Relaxed structures from a DFT study of As on N's site next to Be on Ga's site in GaN (P63mc)

They can include metastable forms, forms that only their symmetry keeps from distorting, and reference structures, such as a clean host or a free molecule. Many lattices were held, and may come from another functional. Learned potentials proposed many of the starting structures, and made any amorphous part.

A supercell with the defect (1 As, 1 Be, 77 Ga and 77 N atoms, charge +1), relaxed in r2SCAN:
156
Lattice="11.1438 -2.7574 5.1846 -1.592 -8.2721 10.3692 6.3679 -5.5148 -10.3692" pbc="T T T"
N 7.964 -6.445 -8.423
Ga 6.358 -7.355 -7.799
N 6.349 -7.35 -5.854
N 9.569 -7.368 -5.852
N 12.731 -7.346 -5.802
N 4.742 -4.588 -5.841
Ga 7.961 -6.471 -5.265
Ga 6.373 -9.175 -5.187
Ga 4.772 -6.425 -5.19
Ga 11.133 -6.431 -5.178
N 7.959 -6.491 -3.329
N 6.347 -3.661 -3.296
N 6.372 -9.193 -3.235
N 9.556 -9.214 -3.243
N 12.733 -9.179 -3.236
N 15.913 -9.19 -3.244
N 4.783 -6.43 -3.233
N 11.11 -6.417 -3.214
N 3.187 -3.681 -3.228
Ga 7.983 -4.602 -2.939
Ga 4.774 -10.091 -2.589
Ga 7.961 -10.117 -2.594
Ga 11.154 -10.119 -2.599
Ga 14.322 -10.1 -2.593
Ga 6.376 -7.355 -2.611
Ga 9.534 -7.383 -2.601
Ga 15.898 -7.355 -2.61
Ga 12.708 -7.338 -2.594
Ga 4.793 -4.595 -2.609
As 8.421 -4.604 -0.673
N 6.36 -12.882 -0.633
N 11.179 -10.156 -0.649
N 4.756 -10.123 -0.637
N 7.95 -10.144 -0.64
N 14.317 -10.083 -0.638
N 9.58 -7.511 -0.648
N 6.361 -7.4 -0.648
N 3.2 -7.338 -0.635
N 12.681 -7.303 -0.633
N 4.851 -4.589 -0.643
N 10.639 -4.564 -0.62
N 3.197 -1.844 -0.642
Ga 4.766 -11.957 0.006
Ga 7.954 -11.971 0.004
Ga 11.171 -11.977 0
Ga 14.324 -11.923 0.004
Ga 9.582 -9.304 0.004
Ga 3.179 -9.182 0.004
Ga 6.35 -9.241 -0.002
Ga 12.719 -9.171 0
Ga 4.802 -6.439 0.01
Ga 11.048 -6.442 0.015
Ga 14.298 -6.438 0.004
Ga 3.199 -3.684 -0.006
Ga 1.592 -0.934 -0.003
Ga 7.991 -6.727 0.107
Ga 6.3 -3.536 0.093
N 9.562 -14.712 1.942
N 6.356 -9.197 1.945
N 3.2 -3.691 1.942
N 9.606 -3.604 1.915
N 7.958 -11.955 1.954
N 11.15 -11.951 1.95
N 4.764 -11.95 1.957
N 14.326 -11.935 1.959
N 3.163 -9.19 1.96
N 9.563 -9.213 1.953
N 12.73 -9.185 1.955
N 7.965 -6.487 2.025
N 1.589 -6.436 1.956
N 4.784 -6.44 1.959
N 11.132 -6.429 1.959
N 6.374 -3.662 1.997
Ga 8.015 -4.584 2.539
Ga 6.359 -12.875 2.574
Ga 9.561 -12.872 2.575
Ga 12.736 -12.855 2.607
Ga 4.762 -10.107 2.583
Ga 7.955 -10.104 2.572
Ga 11.149 -10.122 2.607
Ga 14.328 -10.098 2.592
Ga 3.179 -7.352 2.593
Ga 6.354 -7.374 2.633
Ga 9.57 -7.387 2.63
Ga 12.732 -7.35 2.589
Ga 1.595 -4.593 2.585
Ga 4.782 -4.609 2.61
Ga 11.125 -4.59 2.594
Ga 3.197 -1.847 2.572
Ga 6.378 -1.811 2.626
N 6.359 -12.869 4.529
N 9.566 -12.878 4.52
N 4.765 -10.093 4.535
N 7.96 -10.079 4.511
N 12.757 -7.355 4.541
N 3.181 -7.35 4.547
N 1.592 -4.588 4.538
N 7.973 -4.596 4.509
N 11.146 -4.602 4.541
N 14.318 -15.62 4.566
N 12.729 -12.856 4.564
N 11.146 -10.115 4.565
N 6.367 -7.362 4.573
N 9.57 -7.362 4.569
N 4.785 -4.605 4.552
Ga 4.745 -11.936 5.12
Ga 7.982 -11.92 5.079
Ga 12.728 -14.697 5.197
Ga 11.13 -11.953 5.205
Ga 3.183 -9.181 5.188
Ga 6.376 -9.199 5.204
Ga 9.549 -9.196 5.204
Ga 12.741 -9.193 5.187
Ga 1.609 -6.411 5.189
Ga 4.782 -6.44 5.197
Ga 7.969 -6.429 5.175
Ga 11.158 -6.438 5.186
Ga 3.194 -3.683 5.178
Ga 6.383 -3.682 5.176
Ga 9.55 -3.68 5.177
N 7.985 -11.887 6.992
N 12.714 -14.698 7.147
N 3.186 -9.193 7.136
N 1.594 -6.442 7.136
N 4.783 -6.445 7.143
N 7.96 -6.422 7.132
N 11.151 -6.436 7.132
N 11.098 -11.956 7.183
N 6.386 -9.202 7.159
N 9.542 -9.185 7.157
Ga 12.709 -12.864 7.773
Ga 9.458 -12.843 7.766
Ga 1.605 -10.12 7.78
Ga 4.788 -10.11 7.765
Ga 7.97 -10.128 7.828
Ga 11.134 -10.1 7.771
Ga 3.191 -7.351 7.779
Ga 6.38 -7.357 7.781
Ga -0.002 -7.334 7.793
Ga 9.55 -7.339 7.771
N 12.684 -12.862 9.735
N 4.787 -10.058 9.722
N 11.137 -10.088 9.732
N 6.395 -7.368 9.733
N 3.187 -7.346 9.729
N 9.555 -7.314 9.726
N 8.023 -10.132 9.803
Ga 11.214 -11.856 10.425
Ga 3.182 -9.167 10.367
Ga 6.42 -9.2 10.39
Ga 9.567 -9.125 10.384
Be 8.303 -11.55 10.66
N 11.14 -11.949 12.326
N 6.372 -9.177 12.343
N 9.564 -9.169 12.336
Ga 7.965 -10.077 12.993
